First-principles data

Within HSE06, Gd3RhZn2 in P4/mmm, tetragonal is found to have a S-wave velocity of the polycrystalline material of 1.270 km/s and a Debye temperature from elastic constants of 151.4 K.